Simulation summary

Interstitial Sr in SrMgSi (Pnma) was studied in r²SCAN with HSE06 band edges (remark: further charges may be stable), where its (+1/+2) charge transition level above the VBM equals 0.32 eV, its (+1/+2) charge transition level below the CBM equals 0.03 eV, its (0/+1) charge transition level above the VBM equals 0.35 eV and its (0/+1) charge transition level below the CBM equals 0.01 eV.
Thulium on the lithium site (Tm_Li) in trirutile lithium hexafluorogermanate was studied in HSE06 (remark: 4f levels left out), where its (0/+2) charge transition level above the VBM equals 5.67 eV, its (0/+2) charge transition level below the CBM equals 3.14 eV, its (-2/0) charge transition level above the VBM equals 7.14 eV and its (-2/0) charge transition level below the CBM equals 1.67 eV.